Computed values

compound; symmetry; system; experimental value; functional; remark; result
H at the Σ7 (321)[-111] symmetric tilt grain boundary in fcc Rh; -; one solute atom per 0.81 nm²; -; PBEsol; only its sign in r2SCAN was checked against measurements; Rice-Wang change in the work of separation per solute atom (negative if embrittling) (solute at its most stable site on either fracture surface) -0.60 eV
hydroxylated m-HfO2(-111), OH_t = 2.3 nm⁻² and OH_br = 2.3 nm⁻² (t = terminal, br = bridging); -; reaction O-H* + TiCl4 → O-TiCl3* + HCl (first ligand exchange), in-plane supercell area 1.31 nm²; -; ωB97M-V//r2SCAN+rVV10; not checked against measurements; "adsorption energy before reaction (negative if bound) -1.98 eV; reaction energy (from the separated reactants to the separated products) -1.96 eV; reaction energy (from the separated reactants to the adsorbed products, before desorption) -2.27 eV; desorption energy of the gaseous product 0.31 eV"
hydrogenated amorphous silicon carbonitride (a-SiCN:H, 39 at.% H, Si36N22C28H54 cell); -; one Ne atom, single-cell bottleneck, center-to-nearest-atom distance 2.17 Å in the pristine glass, closest approach 2.28 Å between Ne and H, evaluated at the transition state; -; r2SCAN+rVV10; the glass is a bond-switching model; "harmonic wavenumber of the guest with the glass held still (highest mode) 140 cm-1; harmonic wavenumber of the guest with the glass held still (2nd highest mode) 100 cm-1"
gas-phase reaction In(NiPr2)3 → In(NiPr2)2 + NiPr2; -; -; -; a collision-limit estimate on PBE0-D3(BJ); not checked against measurements; "log10 of an upper bound on the high-pressure rate constant in s⁻¹ (200 °C) -1.4; log10 of an upper bound on the high-pressure rate constant in s⁻¹ (300 °C) 2.5; log10 of an upper bound on the high-pressure rate constant in s⁻¹ (400 °C) 5.3"
SnNbS2; P63/mmc; -; a = 3.324, c = 17.37 Å (hexagonal, Sn-intercalated NbS2); r2SCAN; -; "lattice constant a 3.346 Å; lattice constant c 17.431 Å"
gas-phase oxidative addition Ru(cymene) + H2O → RuH(cymene)(OH); -; cymene: p-cymene; -; PBE0-D3(BJ)//ωB97X-D3(BJ) (ωB97X-V for some structures); the same calculation in ωB97M-V missed its lab check on activation energies; activation enthalpy at 298 K (from separated reactants, triplet path) 27.2 kJ/mol
B4C; Cm; molybdenum interstitial; -; DD-RSH-CAM; "a lower state may be missing; less sure for a partly filled d or f shell; a charge may not be stable; this method missed its lab check"; "transition level above valence band (-2/-3) 4.00 eV; transition level below conduction band (-2/-3) 0.02 eV"
AlTiAu2; Fm-3m; r2SCAN-relaxed structure; -; HSE06; the lattice has imaginary phonons at 295 K in one or more functionals; product ρλ of resistivity and mean free path (constant mean free path) 13.5 ×10⁻¹⁶ Ω m²
β-Si3N4; P63/m; nitrogen-site vacancy complexed with magnesium on the silicon site, charge +1, on the N site with 3 Si at 1.73 Å, atom: Si with 3 N at 1.66 Å, 2.5 Å from the defect; -; r2SCAN ΔSCF; "such values missed their lab check; the frozen core may make Si's shifts 10 to 20% too large"; "core-level Si 2p binding-energy shift (relative to the perfect crystal) 1.37 eV; initial-state part of the Si 2p shift (relative to the perfect crystal) 1.53 eV; final-state (screening) part of the Si 2p shift (relative to the perfect crystal) -0.16 eV"
methylated amorphous SiO2 (a model of SiOCH), with 2.8 Si-CH3 and 1.4 OH per nm²; -; "reaction [C4H7O2]* + Ru(EtCp)2 → EtCp* + [C4H7O2]Ru(EtCp) (Ru(EtCp)2 = bis(ethylcyclopentadienyl)ruthenium) at a full inhibitor layer of butanoic acid (bound by nPrCOOH + OH* → C4H7O2* + H2O; 0.7 per nm²), 1.45 nm² cell"; -; HSE06-D3(BJ)//r2SCAN+rVV10; "not checked against measurements; one patch of a glass that a learned potential made; the slab may have a lower form"; reaction energy (from the separated reactants to the separated products) 2.92 eV
gaseous PbI2; -; -; -; PBE0-D3(BJ); -; "Pb-I distance (centre to ligand) 2.804 Å; intrinsic atomic orbital charge on the central Pb 0.52 e; Bader charge on the central Pb 0.89 e"
NiH; Fm-3m; -; -; PBEsol + Boltzmann transport with electron-phonon scattering; the same calculation in r2SCAN missed its lab check on Hall coefficients for a constant mean free path; "ordinary weak-field Hall coefficient at 295 K (negative if electron-like) -0.159 ×10⁻¹⁰ m³/C; phonon-limited Hall mobility at 295 K 4.0 cm²/(V s)"
amorphous oxide of In and Zn in the atomic ratio 1:5; -; "Zn atom (bonded to 4 O; 3.19 Å from the defect) at an O vacancy (charge 0; the missing O was bonded to 4 Zn; nearest metals Zn at 1.5 Å, Zn at 1.8 Å, Zn at 2.0 Å, Zn at 2.4 Å and Zn at 3.2 Å)"; -; r2SCAN; "not checked against measurements; a learned potential made the glass; with the core hole its sign may differ"; "initial-state Zn 1s binding-energy shift (relative to its element's mean in the defect-free film) 0.03 eV; initial-state Zn 1s binding-energy shift (relative to the same atom without the defect) 0.07 eV"
Ru2La5; C2/c; crystal structure from r²SCAN, cell edges b, c, a in order of increasing length; -; PBEsol + Boltzmann transport with a constant mean free path; not checked against measurements; "transverse orbital magnetoresistance Δρ/ρ (averaged over three axes, with field times mean free path at 100 T nm) 6.4 %; transverse orbital magnetoresistance Δρ/ρ (averaged over three axes, with field times mean free path at 1000 T nm) 120 %; longitudinal orbital magnetoresistance Δρ/ρ (averaged over three axes, with field times mean free path at 100 T nm) 3.4 %; longitudinal orbital magnetoresistance Δρ/ρ (averaged over three axes, with field times mean free path at 1000 T nm) 46 %"
gaseous TaMeCl2⁻; -; doublet, anion of: dichloro(methyl)tantalum; -; PBE0-D3(BJ)//ωB97X-D3(BJ); a ground state's spin is unsure; electronic energy of the quartet relative to the doublet -0.12 eV
Cl⁻ + RhClBr⁺ ion-pair channel of gas-phase RhCl2Br under electron impact; -; -; -; r2SCAN-D4//ωB97X-D3(BJ); "not checked against measurements; a ground state's spin is unsure"; thermochemical threshold energy at 0 K 8.42 eV
wurtzite AlN co-doped with Mg (16.7% of cation sites) and Ta (8.33% of cation sites); -; film orientation (0001), +1% biaxial strain, Al36Mg8Ta4N48 simulation cell, one quasi-random structure; -; LDA; not checked against measurements; longitudinal sound speed along c at open circuit 8.48 km/s
the reaction Ru(Me-amd)2(CO)2* + O* → Ru(Me-amd)(CO)2* + CH3NC(CH3)(O)NCH3* on Ru(10-11); -; Me-amd: N,N'-dimethylacetamidinate; -; RPBE//rev-vdW-DF2; "the saddle is only one stage's, and another may be higher; DFT didn't follow the whole path"; activation barrier from the separately adsorbed reactants 1.81 eV
hydroxylated α-Al2O3(0001), with 15.3 bridging OH per nm²; -; "C atom (bonded to 3 H and Al; one of 2 alike) of intact adsorbed AlMe2Cl, coverage 0.73 per nm²"; -; HSE06 ΔSCF on r2SCAN+rVV10 geometries; its lab check passed, but had no case like this; core-level C 1s binding energy (from the vacuum level of the adsorbate-free surface, calibrated to one measured line) 287.38 eV
(O2)_i in a-InZnO (In:Zn = 1:2); -; at a site beside a void where it rests at charge 0 as a triplet O2 molecule, with O bonded to no metal, and O bonded to Zn at 2.34 Å, Zn at 2.44 Å; -; r2SCAN; "a learned potential made the glass; not checked against measurements, and a related check on crystals missed; one site in one model; includes a lasting rearrangement of the glass; in a larger cell the conduction band may take its electrons"; effective correlation energy U 0.13 eV
Si:As (Fd-3m, 3.12 at.% substitutional, N_As = 1.5×10²¹ cm⁻³); -; periodically repeated neutral dopants, lattice constants fixed at the undoped r2SCAN values, no SOC; -; LAK on r2SCAN geometries; not checked against measurements; "band velocity relative to the undoped band's (corrected for the array's band folding, at the Fermi surface) 0.98; spectral weight kept by the unfolded band (at the Fermi surface) 88 %; share of the band on As (at the Fermi surface) 7.2 %; share of the band on the replaced atom before doping (at the Fermi surface) 3.1 %"
polar orthorhombic (Pca21) ZrO2 with Gd on 6.25% of the cation sites and compensating vacancies on 1.56% of the O sites; -; (111) film at -1% biaxial strain, one quasi-random Zr30Gd2O63 cell, single domain, axis 1 the long one and 3 along the polarization as counted from fluorite; -; LDA; "not checked against measurements; the polar phase is strongly distorted; functionals disagree widely"; piezoelectric constant e33 0.66 C/m²
NH3* → NH2* + H* on Mo(110) already carrying 6.2 × 10¹⁴ Br adatoms/cm²; -; slab cell with a surface area of 1.12 nm²; -; optB88-vdW//rev-vdW-DF2; "the same calculation in rev-vdW-DF2 missed its lab check on clean surfaces' barriers; any barrier to entering the layer is left out"; energy of the transition state relative to the gas-phase reactant -0.08 eV
gaseous xenon difluoride (XeF2); -; Xe atom (bonded to 2 F), isolated molecule; -; HSE06 ΔSCF on r2SCAN+rVV10 geometries; its lab check passed, but lacked some of these elements; core-level Xe 3d5/2 binding energy (from the vacuum level, calibrated to one measured line) 679.83 eV
reaction MoBr* + H* → Mo* + HBr* on Si-terminated Mo3Si(110); -; -; -; RPBE//rev-vdW-DF2; this method puts whole depositions too far uphill; reaction energy (each species adsorbed separately) 1.87 eV
the gas-phase ligand exchange MoOF4 + AlH3 → MoH(O)F3 + AlH2F; -; -; -; PBE0-D3(BJ)//ωB97X-D3(BJ); not checked against measurements; reaction enthalpy at 298 K -72.4 kJ/mol
MgGa; I41/a; r2SCAN structure; -; HSE06 + Boltzmann transport with a constant mean free path; the same calculation in r2SCAN missed its lab check; "ordinary weak-field Hall coefficient at 295 K (negative if electron-like) (field along a) 1.45 ×10⁻¹⁰ m³/C; ordinary weak-field Hall coefficient at 295 K (negative if electron-like) (field along c) 3.10 ×10⁻¹⁰ m³/C; ordinary weak-field Hall coefficient at 295 K (negative if electron-like) (averaged over directions) 2.00 ×10⁻¹⁰ m³/C"
gas-phase reaction Cu(hfac)2(NCMe) → Cu(hfac)2 + MeCN; -; NCMe: acetonitrile, hfac: hexafluoroacetylacetonato; -; a collision-limit estimate on r2SCAN-D4//PBE0-D3(BJ); "not checked against measurements; at the collision or kT/h limit"; log10 of an upper bound on the high-pressure rate constant in s⁻¹ (300 °C) 13.1
InAu2Zr2; P4/mbm; r2SCAN-relaxed structure; -; PBEsol + Boltzmann transport with a constant mean free path; "the same calculation in r2SCAN missed its lab check; a component's sign depends on the scattering that is assumed; so anisotropic that a polycrystal's value can lie far from the mean"; "ordinary weak-field Hall coefficient at 295 K (negative if electron-like) (field along a) 2.46 ×10⁻¹⁰ m³/C; ordinary weak-field Hall coefficient at 295 K (negative if electron-like) (field along c) -4.97 ×10⁻¹⁰ m³/C; ordinary weak-field Hall coefficient at 295 K (negative if electron-like) (averaged over directions) -0.022 ×10⁻¹⁰ m³/C"
Ta; Im-3m; (5 5 -2) facet, miscut from (110), without reconstruction; -; r2SCAN+rVV10 on rescaled PBEsol geometries; "not checked against measurements; run without spin, though a magnetic state lies lower"; surface energy 3.09 J/m2
AlN(0001) with 75% NH2 and 25% NH3 on the top-layer Al sites; -; Hf atom (bonded to 4 Cl, and to 3 N of the surface) of intact adsorbed HfCl4, adsorbed at a surface density of 1.00 × 10¹⁴ per cm²; -; HSE06 ΔSCF on r2SCAN+rVV10 geometries; "its lab check passed, but had no case like this; the slab has an unscreened polarization field; the slab's own field lowers the top's lines by roughly 0.55 eV against the substrate's; its calibration, in a metal, may not carry over; less sure for a transition metal in a compound"; core-level Hf 4f7/2 binding energy (from the vacuum level of the adsorbate-free surface, calibrated to one measured line) 20.37 eV
Ir; Fm-3m; free-standing 0.67 nm thick (111) film, 3 atomic layers, with 7.8 O atoms/nm² adsorbed in an ordered layer on the top face, 300 K, current along [10-1]; -; PBEsol + non-self-consistent spin-orbit coupling on rescaled r2SCAN geometries; "not checked against measurements; functionals differ widely on its moments"; "ballistic conductance per width 12.1 G₀/nm; ballistic conductance per cross-sectional area 1.41 ×10¹⁵ S/m²; ratio to the bulk's ballistic conductance per area 0.729; ratio to the bulk's conductivity (at the same constant relaxation time) 0.369; ratio to the clean film's ballistic conductance (along the same crystal direction) 0.699"